First-principles data

Crystal	Symmetry	System	Method	Result
MgLiP	P4/nmm, #129	-	DFT (PBEsol)	formation energy from the elements -0.70 eV per atom
Ag₂FeCuP₂O₈	P4̄, #81	on the lattice of Ag2FeCuAs2O8	DFT (r2SCAN)	elastic stiffness constant C13 35.73 GPa; elastic stiffness constant C33 34.41 GPa; elastic stiffness constant C44 24.47 GPa; largest atomic spin magnetic moment 3.655 μ_B; Hill-averaged Poisson ratio 0.278; longitudinal acoustic velocity (polycrystalline average) 4.244 km s⁻¹